Simulation summary

H6IrMgNa in R-3m, No. 166 | DFT-r2SCAN | volume: 9.0 Å³ per atom
(110)-oriented N2NiSr2 surface in I4/mmm, No. 139 | DFT-r2SCAN | surface energy: 0.64 J/m²